With r2SCAN+rVV10, we obtain for baddeleyite-type (P21/c) HfO2 with Sr substituting 3.12% of the cations, dopant-compensating vacancies on 1.56% of the O sites and additional uncompensated vacancies on 3.12% of the O sites (fully relaxed Hf31SrO61 supercell, one special quasi-random structure) a density of 9.991 g/cm³ and an effective frequency of the polar lattice vibrations of 344 cm-1. Calculations on HfO2 (polar orthorhombic, No. 29) doped with Sr and W on 3.12% and 3.12% of the cation sites respectively (fully relaxed Hf30SrWO64 supercell, one special quasi-random structure) with r2SCAN+rVV10 yield a density of 10.334 g/cm³ and an effective frequency of the polar lattice vibrations of 301 cm-1. With r2SCAN+rVV10, we obtain for the tetragonal polymorph of ZrO2 (P42/nmc) with 9.38% of its cation sites taken by La and 9.38% by V (fully relaxed Zr26La3V3O64 supercell, one special quasi-random structure) (remark: the tetragonal cell is distorted, and is tetragonal only on average) a density of 5.935 g/cm³ and an effective frequency of the polar lattice vibrations of 249 cm-1. With r2SCAN+rVV10, we obtain for Hf0.5Zr0.5O2 (polar orthorhombic, No. 29) doped with Sc and P on 6.25% and 6.25% of the cation sites respectively (fully relaxed Hf14Zr14Sc2P2O64 supercell, one special quasi-random structure) a density of 7.707 g/cm³ and an effective frequency of the polar lattice vibrations of 296 cm-1. With PBEsol, we obtain for site-exchange disorder in VSi2 (space group P6222) (Bragg–Williams order parameter 0.76, with 1 for perfect order and 0 for complete disorder, initialized ferromagnetically) a density of 4.65 g/cm³ and a relative volume difference from the pristine crystal with the same number of sites (uncertain by 0.5 percentage points or more) of 2.2 %. With PBEsol, we obtain for randomly distributed Ta_Ir substitutional defects in Ir (space group Fm-3m) (12.0 defects per 100 lattice sites) a density of 22.0 g/cm³ and a relative volume difference from the pristine crystal with the same number of sites (uncertain by 0.5 percentage points or more) of 2.3 %. With r2SCAN+rVV10, we obtain for cadmium-doped wurtzite ZnS (41.7% of cation sites) (fully relaxed Zn28Cd20S48 supercell, one special quasi-random structure) a density of 4.507 g/cm³, an effective polar phonon frequency normal to the c axis of 257 cm-1 and a c-axis effective polar phonon wavenumber of 254 cm-1. Calculations on randomly placed Zr atoms on W sites in W (space group Im-3m) (3.0 per 100 lattice sites) with PBEsol yield a density of 19.2 g/cm³ and a relative volume difference from the pristine crystal with the same number of sites (uncertain by 0.5 percentage points or more) of 0.7 %.